First-principles data

## Cs2MgCdP2 (P-4m2, no. 115), Ag substituting for Cd (Ag_Cd), 1 of 8 replaced
r2SCAN+SOC results
substitution energy: 1.24 eV